First-principles data

Crystal; Case; Theory; Remark; Normal stress (at 25.5% strain) [GPa]; Normal stress (at 27% strain) [GPa]
Al substituting for Cu at the Σ5 (210)[001] symmetric tilt grain boundary in fcc Cu; one Al atom per 0.14 nm² of boundary, pulled along its normal at 0 K with the lateral lattice held, 30-site bicrystal 3.6 Å across at its narrowest with boundaries 12 Å apart, strain counted from the clean bicrystal's length, tension positive; DFT-PBEsol; not fully relaxed; 14.1; 14.1